{"compound": "Mg2Al2Te4Se", "space_group": "P-3m1", "system": "-0.5% uniaxial strain along [1-100]", "method": "PET-OMAD-S+D3(BJ) (machine-learned potential)", "remark": "without LO-TO splitting", "highest Γ-point phonon frequency [1/cm]": 418}
{"compound": "K2Li2SnTe4", "space_group": "Fmm2", "system": "+3.6% biaxial strain in the (001) plane", "method": "DFT (r2SCAN)", "frequency of the lowest Γ-point optical mode (negative values denote imaginary frequencies) [1/cm]": 44.46, "mean high-frequency relative permittivity": 5.481, "directionally averaged long-wavelength refractive index": 2.341}